Ti substituting for Co at the coincidence interface of Si-terminated CoSi₂(111) with Ta-terminated WC-type TaN(0001), 1 solute per 0.86 nm², 7:12 surface unit cell match, twist angle 10.9°, TaN strain -2.2% and -2.2% / r2SCAN (remark: not checked against measurements; an idealized interface, with no sites tried inside the TaN) / segregation energy from its most stable form, off the lattice sites beside an empty Co site, in bulk CoSi2 (negative if bound) (most stable site): -0.71 eV